Computed values

C on Se's site beside a vacancy of Se in the same plane in free-standing monolayer 2H-MoSe2
functional: HSE06
remark: the defect holds the carrier little better than the perfect sheet does; such values missed their lab check
transition level above valence band (-1/-2): 2.09 eV
transition level below conduction band (-1/-2): -0.12 eV
transition level relative to the vacuum level (-1/-2): -3.63 eV

β-Ga<sub>2</sub>O<sub>3</sub> (#12), zinc atom occupying a gallium lattice site adjacent to a tin atom occupying a gallium lattice site, lowest-energy configuration for each charge state
functional: HSEsol
remark: its two charges lie on unlike sites or axes; not checked against measurements
transition level above valence band (+1/0): 0.51 eV
pressure coefficient of the transition level's height above the valence band (+1/0): 1 meV/GPa
pressure coefficient of the transition level's depth below the conduction band (+1/0): 43 meV/GPa